Crystal & System & Theory & Remark & Ground-state QTAIM charge of Ru [e] & Ru Bader charge (core-hole state, incl. hole charge) [e] & Spread of the Ru 3d5/2 initial-state shifts across like atoms (highest minus lowest) [eV] \\
\hline
clean (0001) surface of ruthenium & surface Ru atom (bonded to 9 Ru, and to Ga of the adsorbate; level with the adsorbate-free surface's top heavy atom; one of 3 alike) beside reacted GaCl3 (split into ClGa (on Ru) and 2 × Cl (on Ru)), θ = 0.99 nm⁻² & r²SCAN on r²SCAN+rVV10 geometries & other products may be lower & -0.15 & -0.42 & 0.07 \\